Calculated properties

With vdW-DF-C09, we obtain for monoclinic Nb2CrFe2Ru (C2/m, monoclinic) a density of states within about 0.4 eV of the Fermi level of 1.221 states/eV per atom, a spin polarisation near the Fermi level of -8.16 % and a largest spin moment on one atom of 0.689 μB.
With HSE06, we obtain for Al substituting for B in Sr2BN2F (Pnma) (12.5% Al) a calculated widest gap near the Fermi level of 3.109 eV and a calculated gap between filled and empty levels of 3.109 eV.
Calculations on Ag substituting for Cu in Pt2CuAl (Pmmm) (1 in 8) with r2SCAN yield a lattice constant a of 2.848 Å, a lattice constant b of 3.447 Å, a lattice constant c of 5.678 Å, a mean distance from the doped site to its 12 nearest neighbours of 2.766 Å and a change in volume per atom of 1.371 %.
Calculations on monoclinic Zr2CoGe (001) (P21/m, monoclinic) (6.9 Å film) with HSE06 yield a work function of 2.92 eV.
Calculations on rhombohedral Mg2Pb3S3Se2 (R-3m, rhombohedral) with EV93 yield a calculated band gap of 0.99 eV.
Calculations on cubic HfNbMnCo (F-43m, cubic) with SevenNet-0 (machine-learned potential) yield a formation energy of -0.22 eV/atom.
Calculations on a neutral Sb vacancy in Au3Sb2 (P21/c) (30-atom cell) with PBEsol yield a mean outward shift of the defect site's first shell of neighbours of -0.703 Å and a largest shift of a host atom of 1.788 Å.
Calculations on a neutral missing Ca atom (14-fold site) in tetragonal Ca3PdAg2 (P4/mmm, tetragonal) (24-atom cell, from the pure elements) with HSE06 (remark: doubtful: it includes the strain energy of another functional's geometry) yield a formation energy of 1.17 eV.
Calculations on a neutral missing Pt atom (next to 4 Mg and 8 Pt) in tetragonal MgPt6Al (P4/mmm, tetragonal) (32-atom cell) with r2SCAN yield a density of states within about 0.4 eV of the Fermi level of 0.676 states/eV per atom.
With r2SCAN, we obtain for a neutral H interstitial in CsKSiH6 (F-43m) (72-atom cell) a largest shift of a host atom of 1.845 Å.
With HSE06+D3(BJ), we obtain for a neutral native Ga interstitial in triclinic In7GaSe6S2 (P1, triclinic) (32-atom cell, from the pure elements) (remark: doubtful: it includes the strain energy of another functional's geometry) a formation energy of 1.67 eV.
Calculations on the (010) surface of Ga2BP3 (Cm) (10.9 Å film) with PBEsol yield an ionization energy of 5.16 eV.